hybrid DFT (HSE06) predicts that interstitial Fe in β-Ga2O3 (space group C2/m) (charge +1, 3 unpaired electrons) has a shortest Fe–O interatomic distance of 1.82 Å, a distance between Fe and its 2nd closest neighboring O atom of 2.00 Å, a separation between iron and its 3rd closest neighbouring oxygen atom of 2.02 Å and a shortest Fe–Ga interatomic distance of 2.35 Å.